DFT results

When the (10-11) surface of PdRhTe2 (space group P-3m1) is calculated with r2SCAN meta-GGA, the electron work function is 4.78 eV. We ran r2SCAN meta-GGA on the (100) surface of Mg5Mo6O15 (space group I-4m2) and found that its electron work function is 3.06 eV. We ran r2SCAN meta-GGA on MnCoC(1 0 0) (space group P2₁/c) and found that its electron work function is 4.54 eV. We ran r2SCAN meta-GGA on the (100) surface of Ru3Nb4O14 (space group P42/mnm) and found that its electron work function is 5.81 eV.